compound & symmetry & system & method & ionization energy [eV] & observed \\
\hline
ordered Hf0.6Zr0.4S2 & C2/m & ultrathin sheet, 1 layer & r²SCAN+D3(BJ) & 6.73 & - \\
TiO2 & P3121 & (10-11) surface, 3.9 Å film & r2SCAN meta-GGA & 7.79 & TiO2 (anatase, I41/amd): ionisation energy 7.3 eV (valence band maximum relative to vacuum) \\